Task: estimate the DFT (r2SCAN) result for tetragonal VCr3Al2 in P4mm.
Answer: absorption cross section per unit volume of a small sphere in water from 400 to 700 nm 9.7 μm²/μm³ and absorption cross section per unit volume of a small sphere in water from 700 to 1350 nm 3.7 μm²/μm³

Task: estimate the r2SCAN+rVV10 result for Ba4AsI2Cl in P2/m.
Answer: absorption cross section per unit volume of a small sphere in water from 400 to 700 nm 11 μm²/μm³ and absorption cross section per unit volume of a small sphere in water from 700 to 1350 nm 32 μm²/μm³

Q: What does DFT (r2SCAN) give for monoclinic Ca3MgZn3 in C2/m?
A: The absorption cross section per unit volume of a small sphere in water from 400 to 700 nm is 38 μm²/μm³ and the absorption cross section per unit volume of a small sphere in water from 700 to 1350 nm is 3.3 μm²/μm³.

Q: What does DFT (r2SCAN) give for BaMg3Rh in Pm-3m?
A: The absorption cross section per unit volume of a small sphere in water from 400 to 700 nm is 19 μm²/μm³ and the absorption cross section per unit volume of a small sphere in water from 700 to 1350 nm is 12 μm²/μm³.

Q: What does DFT (r2SCAN) give for La3Mg2Ge4 in C2/m?
A: The absorption cross section per unit volume of a small sphere in water from 400 to 700 nm is 12 μm²/μm³ and the absorption cross section per unit volume of a small sphere in water from 700 to 1350 nm is 4.5 μm²/μm³.

Q: What does DFT (r2SCAN) give for monoclinic Y3Ir2Si4 in C2/m?
A: The absorption cross section per unit volume of a small sphere in water from 400 to 700 nm is 19 μm²/μm³ and the absorption cross section per unit volume of a small sphere in water from 700 to 1350 nm is 6.3 μm²/μm³.

Task: estimate the DFT (r2SCAN) result for orthorhombic Ca2Ag2Al in Immm.
Answer: absorption cross section per unit volume of a small sphere in water from 400 to 700 nm 37 μm²/μm³ and absorption cross section per unit volume of a small sphere in water from 700 to 1350 nm 4.3 μm²/μm³

Q: What does DFT (r2SCAN) give for CaLaMg2 in P4/mmm?
A: The absorption cross section per unit volume of a small sphere in water from 400 to 700 nm is 27 μm²/μm³ and the absorption cross section per unit volume of a small sphere in water from 700 to 1350 nm is 6.3 μm²/μm³.

Task: estimate the DFT (r2SCAN) result for La2RhSi in Amm2.
Answer: absorption cross section per unit volume of a small sphere in water from 400 to 700 nm 17 μm²/μm³ and absorption cross section per unit volume of a small sphere in water from 700 to 1350 nm 5.4 μm²/μm³

Q: What does DFT (r2SCAN) give for tetragonal Hf2PdZn in P4/mmm?
A: The absorption cross section per unit volume of a small sphere in water from 400 to 700 nm is 19 μm²/μm³ and the absorption cross section per unit volume of a small sphere in water from 700 to 1350 nm is 5.2 μm²/μm³.

Task: estimate the DFT (r2SCAN) result for V4MnRu in P4/mmm.
Answer: absorption cross section per unit volume of a small sphere in water from 400 to 700 nm 8.0 μm²/μm³ and absorption cross section per unit volume of a small sphere in water from 700 to 1350 nm 3.6 μm²/μm³

Task: estimate the DFT (r2SCAN) result for monoclinic Ca2La3Ir2 in C2/m.
Answer: absorption cross section per unit volume of a small sphere in water from 400 to 700 nm 21 μm²/μm³ and absorption cross section per unit volume of a small sphere in water from 700 to 1350 nm 6.0 μm²/μm³

Task: estimate the DFT (r2SCAN) result for NaZn13-type LaCu13.
Answer: absorption cross section per unit volume of a small sphere in water from 400 to 700 nm 19 μm²/μm³ and absorption cross section per unit volume of a small sphere in water from 700 to 1350 nm 3.1 μm²/μm³

Task: estimate the DFT (r2SCAN) result for Ba6MgAg5 in Cmmm.
Answer: absorption cross section per unit volume of a small sphere in water from 400 to 700 nm 21 μm²/μm³ and absorption cross section per unit volume of a small sphere in water from 700 to 1350 nm 17 μm²/μm³

Task: estimate the DFT (r2SCAN) result for CaAu2Si in Cmcm.
Answer: absorption cross section per unit volume of a small sphere in water from 400 to 700 nm 14 μm²/μm³ and absorption cross section per unit volume of a small sphere in water from 700 to 1350 nm 7.2 μm²/μm³

Task: estimate the DFT (r2SCAN) result for Ca7Rh20B14 in Fmmm.
Answer: absorption cross section per unit volume of a small sphere in water from 400 to 700 nm 17 μm²/μm³ and absorption cross section per unit volume of a small sphere in water from 700 to 1350 nm 6.0 μm²/μm³